DFT results

When TeI$_{2}$ (P4$_{2}$/mnm) (same cell size and shape as SeI$_{2}$) is calculated with r2SCAN+D3(BJ), the electron effective mass is 0.32 electron masses. We ran revPBE+D3(BJ) on RbAgO (P4/nmm) (on the lattice of RbKO) and found that its electron effective mass is 0.52 electron masses. We ran PBEsol on ordered ZnS$_{0.625}$Se$_{0.375}$ (P3m1) (+2% (0001) biaxial strain, out-of-plane dimension fixed) and found that its electron effective mass is 0.13 electron masses. When Cd$_{3}$HgS$_{2}$Se$_{2}$ (Pmm2) is calculated with r2SCAN+D3(BJ), the electron effective mass is 0.08 electron masses. We ran PBE+D3 on β-Si$_{3}$N$_{4}$ (ε = +1.5% along [0001], all other strain components zero) and found that its electron effective mass is 0.50 electron masses. When Si3N4 (amorphous) is measured, the electron mass is 0.5 m_e (film, approximate value). We ran PBE+D3(BJ) on ordered InSe$_{0.5}$S$_{0.5}$ (P$\bar{3}$m1) and found that its electron effective mass is 0.10 electron masses. When Al$_{2}$BiLaO$_{6}$ (I$\bar{4}$2m) is calculated with WC, the electron effective mass is 0.30 electron masses. When GaAl2As3 (Imm2) (-3.6% uniaxial strain along [100]) is calculated with optB88-vdW (remark: doubtful), the electron effective mass is 0.09 electron masses.